Computed values

Calculations on PbMn<sub>2</sub>F<sub>6</sub> (space group P-31m, #162) with PBEsol+DMFT yield a largest paramagnetic-state d-shell local moment at long times of 4.913 Bohr magnetons and a largest equal-time local magnetic moment of any d shell of 4.921 Bohr magnetons.